Computed values

gaseous Sn(OH)(Me-amd), name: (N,N'-dimethylacetamidinato)(hydroxo)tin by binary-encounter-Bethe (BEB) theory on Hartree-Fock orbitals with an ωB97M-V threshold (remark: not checked against measurements) -> electron-impact ionization rate constant (Maxwellian EEDF, T_e = 2 eV) 8.7e-16 m³/s, electron-impact ionization rate constant (Maxwellian EEDF, T_e = 3 eV) 5.3e-15 m³/s, electron-impact ionization rate constant (Maxwellian EEDF, T_e = 5 eV) 2.9e-14 m³/s, electron-impact ionization rate constant (Maxwellian EEDF, T_e = 10 eV) 1.4e-13 m³/s
gaseous [LiH]2, name: lithium hydride dimer by binary-encounter-Bethe (BEB) theory on Hartree-Fock orbitals with an ωB97M-V threshold (remark: not checked against measurements) -> electron-impact ionization rate constant (Maxwellian EEDF, T_e = 2 eV) 7.3e-16 m³/s, electron-impact ionization rate constant (Maxwellian EEDF, T_e = 3 eV) 4.1e-15 m³/s, electron-impact ionization rate constant (Maxwellian EEDF, T_e = 5 eV) 1.8e-14 m³/s, electron-impact ionization rate constant (Maxwellian EEDF, T_e = 10 eV) 6.3e-14 m³/s
gaseous CrOF2, name: difluorooxochromium by binary-encounter-Bethe (BEB) theory on Hartree-Fock orbitals with an ωB97M-V threshold (remark: not checked against measurements; Hartree-Fock's electronic state may differ from DFT's) -> electron-impact ionization rate constant (Maxwellian EEDF, T_e = 2 eV) 1.5e-17 m³/s, electron-impact ionization rate constant (Maxwellian EEDF, T_e = 3 eV) 2.3e-16 m³/s, electron-impact ionization rate constant (Maxwellian EEDF, T_e = 5 eV) 2.7e-15 m³/s, electron-impact ionization rate constant (Maxwellian EEDF, T_e = 10 eV) 2.2e-14 m³/s
gaseous SnBr2I, name: dibromoiodotin by binary-encounter-Bethe (BEB) theory on Hartree-Fock orbitals with an ωB97M-V threshold (remark: not checked against measurements) -> electron-impact ionization rate constant (Maxwellian EEDF, T_e = 2 eV) 6.3e-16 m³/s, electron-impact ionization rate constant (Maxwellian EEDF, T_e = 3 eV) 5e-15 m³/s, electron-impact ionization rate constant (Maxwellian EEDF, T_e = 5 eV) 3e-14 m³/s, electron-impact ionization rate constant (Maxwellian EEDF, T_e = 10 eV) 1.4e-13 m³/s
gaseous SeCl(NH2), name: amidochloroselenium by binary-encounter-Bethe (BEB) theory on Hartree-Fock orbitals with an ωB97M-V threshold (remark: not checked against measurements) -> electron-impact ionization rate constant (Maxwellian EEDF, T_e = 2 eV) 3.5e-16 m³/s, electron-impact ionization rate constant (Maxwellian EEDF, T_e = 3 eV) 2.6e-15 m³/s, electron-impact ionization rate constant (Maxwellian EEDF, T_e = 5 eV) 1.5e-14 m³/s, electron-impact ionization rate constant (Maxwellian EEDF, T_e = 10 eV) 7.3e-14 m³/s
gaseous SiMeI, name: iodo(methyl)silicon by binary-encounter-Bethe (BEB) theory on Hartree-Fock orbitals with an ωB97M-V threshold (remark: not checked against measurements) -> electron-impact ionization rate constant (Maxwellian EEDF, T_e = 2 eV) 7.4e-16 m³/s, electron-impact ionization rate constant (Maxwellian EEDF, T_e = 3 eV) 4.8e-15 m³/s, electron-impact ionization rate constant (Maxwellian EEDF, T_e = 5 eV) 2.5e-14 m³/s, electron-impact ionization rate constant (Maxwellian EEDF, T_e = 10 eV) 1.1e-13 m³/s
gaseous PdH(acac), name: (acetylacetonato)hydridopalladium by binary-encounter-Bethe (BEB) theory on Hartree-Fock orbitals with an ωB97M-V threshold (remark: not checked against measurements; Hartree-Fock's electronic state may differ from DFT's) -> electron-impact ionization rate constant (Maxwellian EEDF, T_e = 2 eV) 4.5e-16 m³/s, electron-impact ionization rate constant (Maxwellian EEDF, T_e = 3 eV) 3.4e-15 m³/s, electron-impact ionization rate constant (Maxwellian EEDF, T_e = 5 eV) 2.2e-14 m³/s, electron-impact ionization rate constant (Maxwellian EEDF, T_e = 10 eV) 1.2e-13 m³/s
gaseous AlMe2(NCO), name: (isocyanato)dimethylaluminium by binary-encounter-Bethe (BEB) theory on Hartree-Fock orbitals with an ωB97M-V threshold (remark: not checked against measurements) -> electron-impact ionization rate constant (Maxwellian EEDF, T_e = 2 eV) 2e-16 m³/s, electron-impact ionization rate constant (Maxwellian EEDF, T_e = 3 eV) 1.9e-15 m³/s, electron-impact ionization rate constant (Maxwellian EEDF, T_e = 5 eV) 1.4e-14 m³/s, electron-impact ionization rate constant (Maxwellian EEDF, T_e = 10 eV) 7.9e-14 m³/s